formula  space group  method  bulk modulus K [GPa]
Zr<sub>4</sub>Si<sub>4</sub>As<sub>2</sub>SeS  P4mm  r2SCAN  125
ZrZn<sub>2</sub>K<sub>2</sub>S<sub>5</sub>  C2/m  r2SCAN  34
Ba3Ga2C12  P-6m2  r2SCAN+rVV10  120
Ir<sub>2</sub>ScY  Fm-3m  r2SCAN  157